Calculated properties

Task: estimate the r²SCAN+rVV10 result for a surface N atom (bonded to 2 Si, and to C of the adsorbate; 0.4 Å below the adsorbate-free surface's top heavy atom) beside intact adsorbed acetylacetone (enol) on clean β-Si₃N₄(0001) surface (surface concentration Γ = 0.67 nm⁻²) (remark: the surface is metastable, as it has a lower form; at best metastable, as a reacted form is lower).
Answer: shortest N-Si bond distance 1.70 Å, longest N–Si bond length 1.71 Å and distance from surface N to the bonded C atom of the adsorbate 1.44 Å

Q: What does rev-vdW-DF2 give for CHC adsorbed on Rh(111)?
A: The net QTAIM charge on the adsorbate is -0.52 e, the change in work function due to adsorption of one adsorbate per 1.01 nm² is -0.22 eV and the maximum harmonic vibrational wavenumber of the adsorbate is 3045 cm^-1.

Q: What does r²SCAN+rVV10 give for a surface O atom (bonded to H and Si; level with the surface's top heavy atom; one of 4 alike) of Si(100)-(2×1), with one OH and one H on each dimer, and every OH on the same side of the row?
A: The bond distance R(O–H) is 0.96 Å and the bond distance R(O–Si) is 1.67 Å.

Q: What does transition-state theory on rev-vdW-DF2//r²SCAN+rVV10 give for the reaction As (adatom) + Si (top layer) → As (top layer) + Si (adatom) (an adatom's exchange into the top layer) on adsorbate-free Si(001)-(2×1) strained biaxially by −3.0% in the surface plane (periodic surface cell, 2.22 nm²) (remark: not checked against measurements; a bare dimer is flat rather than buckled in some state)?
A: The log10 of the rate constant in s⁻¹ at 400 °C is 5.8, the log10 of the rate constant in s⁻¹ at 600 °C is 7.4, the log10 of the rate constant in s⁻¹ at 800 °C is 8.4 and the log10 of the rate constant in s⁻¹ at 1000 °C is 9.1.

Q: What does r²SCAN+rVV10 give for the reaction O-H* + MoCl5 → O-MoCl4* + HCl (first ligand exchange) on α-cristobalite SiO₂(101) with 4.9 single Si-OH groups per nm² (periodic surface cell, 1.63 nm²)?
A: The Mo-O internuclear distance across the new bond in the optimized product structure is 1.79 Å.

Q: What does r2SCAN give for the N(O) defect in monoclinic hafnium oxide (O sublattice position coordinated by 3 Hf atoms, mean separation 2.08 Å, total spin magnetization 0 μB (charge state +3), 1 μB (charge state +2), metastable state of the +3 defect) (remark: one charge is never the lowest (negative U); a lower electronic state was found; one charge would lose its carrier to a band; such energies were too low in their lab check)?
A: The vertical emission energy for radiative capture of an electron by the defect in charge state +3 is 3.58 eV.

Q: What does r²SCAN+rVV10//rev-vdW-DF2 give for SiI₃_ads → SiI₂_ads + I_ads on silicon-terminated CoSi₂(111) (remark: not checked against measurements)?
A: The ΔE_rxn (species adsorbed separately) is -0.58 eV.

Q: What does r2SCAN give for a Ga atom (bonded to 5 O at 1.85 to 2.07 Å) in InGaZnO₄ (amorphous) (pristine, quenched model 2) (remark: such values missed their lab check; a learned potential made the glass; the sign means little, as η is near 1)?
A: The C_Q(⁷¹Ga) is -21.8 MHz and the asymmetry η_Q of the quadrupole coupling tensor is 0.92.

Task: estimate the PBEsol result for the Σ33 (441)[1-10] symmetric tilt grain boundary in CsCl-type IrAl (remark: not checked against measurements).
Answer: interfacial work of separation 3.25 J/m^2

Q: What does r²SCAN+rVV10 give for an unsupported ultrathin film of alpha-phase Al₂O₃ (corundum, R-3c) consisting of 14 cation layers parallel to (01-12) (pristine surface, indexed using lattice parameters 4.8, 4.8 and 13.0 Å) (remark: not checked against measurements)?
A: The average bond length of 3-fold coordinated surface O is 1.84 Å, the mean QTAIM charge of surface O with 3 nearest-neighbour cations is -1.65 e, the average bond length of 4-fold coordinated surface O is 1.93 Å and the mean QTAIM charge of surface O with 4 nearest-neighbour cations is -1.68 e.

Task: estimate the transition-state theory on optB88-vdW//r²SCAN+rVV10 result for (cyclopentadienyl)tris(dimethylamido)hafnium adsorbed on a full inhibitor layer of 1-hexyne (bound by BuCCH → C6H9* + ½ H2; 6.1 per nm²), less one molecule per cell, on clean Cu(111) (simulation cell cross-section 1.48 nm²) (remark: not checked against measurements; with estimated vibrations).
Answer: log10[k_des,mol (s⁻¹)] at 150 °C 9.2, log10[k_des,mol (s⁻¹)] at 250 °C 11.1 and log10[k_des,mol (s⁻¹)] at 350 °C 12.4

Task: estimate the r2SCAN result for Si substituting for Ru in amorphous Ru₃₇Ta₃₇N₂₆ (mean value over the sites sampled) (remark: a learned potential made the glass).
Answer: net Bader charge of Si 0.12 e, volume of the Bader basin of Si 13.1 Å³, magnetic moment of Si 0.0 μB and shortest interatomic distance from Si 2.12 Å

Task: estimate the scalar-relativistic Hartree-Fock result for the N–Mo pair (neutral atoms, isolated) (most stable electronic state found, E = 0 for the dissociated atoms) (remark: not checked against measurements).
Answer: interaction energy at a separation of 1 Å 35.22 eV, interaction energy at a separation of 1.1 Å 18.98 eV, interaction energy at a separation of 1.2 Å 9.736 eV, interaction energy at a separation of 1.3 Å 4.545 eV, interaction energy at a separation of 1.4 Å 1.806 eV and interaction energy at a separation of 1.5 Å 0.549 eV

Q: What does r²SCAN+rVV10//rev-vdW-DF2 give for an adlayer of atomic Al on Al/Ru-terminated RuAl(110) (1.01 nm² cell) (remark: not checked against measurements; the slab's lower magnetic state isn't used)?
A: The adsorbate formation energy averaged over the layer, 11.8 nm⁻², taking Al(s) as the zero of energy for Al is -0.83 eV and the adsorbate formation energy averaged over the layer, 15.8 nm⁻², taking Al(s) as the zero of energy for Al is -0.66 eV.

Task: estimate the optB88-vdW//rev-vdW-DF2 result for Ta(NH₂)Br* decomposition to TaBr* and NH₂* over the N-terminated (10-11) facet of epsilon-TaN (remark: the same calculation in rev-vdW-DF2 missed its lab check).
Answer: intrinsic activation energy of the surface step, from the adsorbed reactant 0.67 eV

Task: estimate the r²SCAN+rVV10 result for a free-standing (011) film of 8 cation layers cut from polar orthorhombic (Pca21) ZrO2 (polar axis c, with 3 × (O replaced by NH) on each face per 38 Å² cell) (remark: not checked against measurements; includes the effect of the field from its faces' net charge; it may have no barrier to the lower form; only metastable).
Answer: surface excess energy per unit area, averaged over the top and bottom surfaces and referenced to the crystal and free NH₃ and H₂O at 0 K 3.179 J/m^2, energy measured from bulk monoclinic (P21/c) and reservoirs of free NH₃ and H₂O at 0 K 973.1 meV per cation and E_rel with respect to the lowest minimum located for this film 5 meV per cation

Task: estimate the CCSD(T)//ωB97X-D3(BJ) result for the gas-phase dissociation BH3(PMe3) → BH2(PMe3) + H (remark: not checked against measurements).
Answer: bond dissociation energy at 0 K 3.92 eV

Q: What does ωB97X-D3(BJ) give for gaseous RhMe⁺ (doublet, cation of: methylrhodium)?
A: The ZPE is 0.939 eV, the harmonic frequency of the softest vibrational mode is 533 cm^-1 and the highest ν_harm is 3148 cm^-1.

Task: estimate the r2SCAN result for an In atom (bonded to 6 O; 3.73 Å from the defect) at an O vacancy holding one H (charge +1; as H on metal; the missing O was bonded to 1 In, 1 Ga and 2 Zn; nearest metals Zn at 1.9 Å, Zn at 1.9 Å, In at 2.3 Å, Ga at 2.9 Å and Ga at 3.6 Å) in amorphous 1:1:2 indium-gallium-zinc oxide (remark: such values missed their lab check, which had only other elements; a learned potential made the glass).
Answer: nuclear quadrupole interaction constant C_Q(¹¹⁵In) -251 MHz and asymmetry η_Q of the quadrupole coupling tensor 0.33

Q: What does PBEsol on HSE06 geometries give for As on Ga's site in wurtzite GaN in P63mc (charge +1, spin 1/2, about C3v symmetry, nucleus: N with 3 Ga at 1.93 Å and 1 As at 2.16 Å, with the most spin) (remark: this charge is never the stable one)?
A: The isotropic ¹⁴N hfcc is 83.1 MHz, the ¹⁴N anisotropic hyperfine constant b (A∥ = a + 2b) is 13.9 MHz, the e²Qq/h (¹⁴N) is 1.09 MHz and the ∫(ρ↑ − ρ↓) dV over the atom's Voronoi cell is 0.290 electrons.

Q: What does optB88-vdW//rev-vdW-DF2 give for the reaction Ru(C6H6)* → Ru* + C6H6* on Ru(10-15) (remark: the same calculation in rev-vdW-DF2 missed its lab check)?
A: The intrinsic activation energy of the surface step, from the adsorbed reactant is 0.87 eV.

Task: estimate the rev-vdW-DF2//r²SCAN+rVV10 result for the reaction MgBr* + Cl* → Mg vacancy + MgClBr(g) at a top Mg atom (originally bonded to 5 Cl) on MgCl₂(10-14) (1.56 nm^2 surface supercell) (remark: not checked against measurements).
Answer: E_des of the etch product 2.98 eV

Q: What does PW6B95-D3(BJ)//ωB97X-D3(BJ) give for the reactant complex of the gas-phase reaction Hf(CH3CH(CH3)O)4 + SiH3OH → Hf(CH3CH(CH3)O)3(OSiH3) + CH3CH(CH3)OH (singlet; second reactant: a molecular model of a lone silanol, in its smallest model; surface modeled: silica) (remark: not checked against measurements)?
A: The ΔH_298 with respect to the isolated reactants is -68.3 kJ mol⁻¹.

Task: estimate the PBEsol result for Sc-substituted m-phase Hf₀.₅Zr₀.₅O₂ (P21/c) with a Sc cation fraction of 12.5% and a compensating O-vacancy fraction of 3.12% (coherent with the (001) plane of the polar phase at -2% biaxial strain, in its own most stable orientation, one SQS supercell (Hf₁₄Zr₁₄Sc₄O₆₂)) (remark: not checked against measurements).
Answer: ⟨ε^S⟩, static relative permittivity 17.8, zero-frequency out-of-plane permittivity, strain-clamped, with the long axis along the film normal and an in-plane twofold axis 15.9, mean electronic dielectric constant 5.06, smallest principal component of the clamped static dielectric tensor 15.5, intermediate principal value of the clamped static dielectric tensor 18.7 and ε_max^S (static, largest principal value) 19.1